According to r²SCAN+rVV10, an isolated slab with 8 metal-atom layers built from bulk P21/c ZrO<sub>2</sub> in the (110) orientation (after adsorption of 2 H<sub>2</sub>O per 39 Å² on each of the two surfaces) (remark: the same calculation in HSE06 missed its lab check; sensitive to the arrangement of H; the k-mesh can miss a band edge) has an ionization energy from the bulk VBM averaged over both surfaces of 5.85 eV. According to r²SCAN+rVV10, a free-standing (010) film of 3 cation layers cut from monoclinic (P21/c) Hf0.5Zr0.5O2 (Hf and Zr in alternate planes, bare) (remark: the same calculation in HSE06 missed its lab check; it may have no barrier to the lower form; only metastable; the k-mesh can miss a band edge) has a bulk-referenced IP of the surface with the higher vacuum energy of 7.87 eV and an IE from the bulk valence band edge (lower-E<sub>vac</sub> face) of 7.51 eV. At the r²SCAN+rVV10 level, a free-standing (110) film of 6 cation layers cut from tetragonal (P42/nmc) HfO2 (indexed on a 3.6 × 3.6 × 5.2 Å cell, bare, held to its symmetry) (remark: the same calculation in HSE06 missed its lab check; keeps its phase only while its symmetry is held; the k-mesh can miss a band edge) shows an ionization energy from the bulk VBM averaged over both surfaces of 8.30 eV. According to one-shot HSE06 on r²SCAN+rVV10 orbitals and geometries, a free-standing (110) film of 10 cation layers cut from rock salt (Fm-3m) MgO (at -2% biaxial strain, bare) (remark: not checked against measurements; the k-mesh can miss a band edge) has a two-surface average ionization energy (IE) of 5.58 eV, an electron affinity χ (two-surface average) of 2.02 eV and a calculated VBM–CBM gap (counting any surface states) of 3.56 eV.